Computed values

| compound | space group | system | theory | remark | result |
|---|---|---|---|---|---|
| hydroxylated β-Ga2O3(010) at a terminal OH coverage of 5.8 nm⁻² and a bridging OH coverage of 5.8 nm⁻² | - | N atom (in C8H24N4Ta; bonded to 2 C and Ta; one of 4 alike) of the adsorbed product of the step O-H* + Ta(NMe2)5 → O-Ta(NMe2)4* + HNMe2, coverage 0.73 × 10¹⁴ cm⁻² | r2SCAN+rVV10 | the product may have lower forms | d_N-C 1.44 Å; d_N-Ta 2.04 Å; vertical offset Δz from the highest non-H atom of the pre-adsorption surface 1.4 Å |
| protolytic elimination of HBr from SiBr3Cl + HCl to form SiBr2Cl2 in the gas phase | - | - | ωB97X-D3(BJ) | - | Si–Br interatomic distance for the bond that reacts in the first reactant 2.18 Å; Mayer bond order (MBO) of the reactive Si–Br bond in the first reactant 1.25; q_Hirshfeld(Si) in the first reactant 0.28 e; length of the reacting H–Cl bond in the second reactant 1.28 Å; H-Cl Mayer BO (reacting bond, reactant 2) 0.99 |
| an antiparallel bilayer of GaSe-type InS in AbbA BaaB stacking | - | sites lettered from the bottom, anions in capitals | r2SCAN+rVV10 | not checked against measurements | calculated band-gap energy 1.88 eV |
| GaP (gallium(III) phosphide) | F-43m | O_P at the (110) APB, after a lateral shift from the ideal structure, charge state +1 | PBEsol on r2SCAN geometries | not checked against measurements; the reference site may not be converged; the charge may not stay on the guest | segregation energy at the site closest to the fault plane (negative = bound) 0.221 eV; E_seg at the most stable site near the fault, negative for binding -0.288 eV |
| β-phase Si3N4 (0001) surface with areal densities of 6.0 NH2/nm² and 6.0 NH/nm² | - | band of the Si-N stretch of NH2 bonded to Si (mixed with the motion of the slab's own bonds; the lower in wavenumber of 2 such; one mode per cell) at the reacting site after the step N-H* + Hf(NEtMe)4 → N-Hf(NEtMe)3* + HNEtMe, 1.5 nm² per periodic cell | r2SCAN+rVV10 | not checked against measurements; the product may have lower forms; less sure, as it couples to atoms that were held | per-cell infrared absorption intensity for light polarized normal to the surface 18 km/mol |
| TS2 (In(OH)2(H2O)-OIn(OH)2(H2O) + H3PO4, In–O cleavage, In2O3 cluster model, aq.) | - | 3 further explicit waters, etchant at 1 mol/L, a path on which the metal first binds the new group; at this point: In-O forms and H transfer | B3LYP-D4/C-PCM | - | In–O distance to the leaving group 2.205 Å; magnitude of the imaginary vibrational frequency 545 cm^-1; internuclear distance of the nascent In–O bond 2.400 Å; bond angle between the attacking and departing groups 89 ° |
| gas-phase reaction Cu(dmap)2 + OH → Cu(CH3N(CH3)CHCH(CH3)O)(dmap) + H2O | - | dmap: 1-dimethylamino-2-propoxide | ωB97M-V//ωB97X-D3(BJ) | spin-contaminated | Eckart tunneling correction factor for the highest transition state at 100 °C 1; Eckart tunneling correction factor for the highest transition state at 200 °C 1; Eckart tunneling correction factor for the highest transition state at 300 °C 1; Eckart tunneling correction factor for the highest transition state at 400 °C 1 |
| monoclinic HfO2 | P21/c | Mg on Hf's site next to W on Hf's site, charge -2, spin 1, about C1 symmetry, nucleus: O with 2 Hf at 2.04 to 2.09 Å and 1 W at 2.06 Å, 2.06 Å from the atom with the most spin | r2SCAN on HSE06 geometries | - | electric quadrupole interaction constant eQV_zz/h of O-17 -2.69 MHz; atomic spin population (Voronoi partitioning) 0.085 electrons |
| gaseous CF3SH | - | name: trifluoromethanethiol | binary-encounter-Bethe (BEB) theory on G0W0 levels//ωB97X-D3(BJ) | not checked against measurements | electron impact energy at maximum σ_ion 97 eV |
| missing nitrogen atom with 2 added hydrogen atoms near the Si(001)/Si3N4 interface | - | 3.7 Å deep in a-Si3N4, measured from interface 1 | HSE06 | one site in one model; the passivant doesn't stay bonded at the defect; not checked against measurements | Eb relative to 2 free H atoms (positive if bound), at fixed charge q = +1 5.23 eV; binding energy relative to 2 free H atoms (positive if bound), Fermi level at the VBM of Si 5.23 eV; dissociation energy into 2 free H atoms, Fermi level at midgap of Si 5.23 eV |
| thermal ALD of Ni on Ni(111) using sequential pulses of Ni(acac)2, O2 and NH3 | - | doses: 10 Pa for 2 s then 100 Pa for 10 s then 100 Pa for 10 s, with 5 s purges, acac: acetylacetonate | a mean-field microkinetic model on RPBE//rev-vdW-DF2 (worse than guessing on published processes) | this model missed its lab check; the model has no sink for the precursor's carbon, so any that stays limits growth; saturation is unsure, as dense layers rebuild the surface; no growth of Ni; that may be false, as this functional puts deposition too far uphill | net Ni atom uptake per ALD cycle at 300 °C 0.00 atoms/nm²; net Ni atom uptake per ALD cycle at 400 °C 0.00 atoms/nm² |
| a Si dangling bond (backed by three N) near the interface of Si3N4 on the polar faces of GaN | - | 1.0 Å into the amorphous Si3N4 from interface 2, the N face, (000-1), of GaN against Si3N4, total charge 0, reaction: Si• + HF → Si-F + H | r2SCAN | one path at one site in one model; the released atom ends up bonded, not free; the top is that of the reactants' approach, before the bond breaks; not checked against measurements | apparent reaction barrier measured from the isolated neutral dangling bond and gaseous HF -0.04 eV |